When an In atom (bonded to 5 O; 3.55 Å from the defect) at an O vacancy holding one H (charge -1; as H on metal; the missing O was bonded to 2 In, 1 Ga and 1 Zn; nearest metals In at 2.1 Å, Ga at 2.1 Å, Zn at 2.2 Å, In at 2.3 Å and Zn at 3.3 Å) in InGaZnO4 with an amorphous structure is calculated with HSE06 on r²SCAN geometries (remark: such values missed their lab check, which had only other elements; a learned potential made the glass; it may ionize in a larger cell; metals trap two of the electrons, and in HSE06 such forms are almost never as stable as charge +1; the sign means little, as η is near 1), the ¹¹⁵In C_Q is 225 MHz.